FeBe3 (space group Pm-3m) / r²SCAN / ΔH_f: -0.16 eV/atom
Fe9Co2 (space group #12) / r²SCAN / ΔH_f: -0.08 eV/atom
PdO2 (space group P42/mnm) / r²SCAN / ΔH_f: -0.40 eV/atom
MgSc2S4 thiospinel / r²SCAN / ΔH_f: -2.06 eV/atom
orthorhombic KMgCl3 / r²SCAN / ΔH_f: -2.21 eV/atom
V5O12 (space group #14) / r2SCAN+U / ΔH_f: -2.30 eV/atom
HfNbO4 (space group I41md) / r²SCAN / ΔH_f: -3.21 eV/atom
CrNb3O6 (space group #1) / r2SCAN+U / ΔH_f: -2.46 eV/atom
Fe14ZnGe (space group #65) / r²SCAN / ΔH_f: -0.01 eV/atom
Mn5Ge (space group #65) / r²SCAN / ΔH_f: -0.09 eV/atom
Gd2Fe2I (space group #194) / GGA-PBEsol / ΔH_f: -0.54 eV/atom
Zr9Ni11 (space group I4/m) / r²SCAN / ΔH_f: -0.36 eV/atom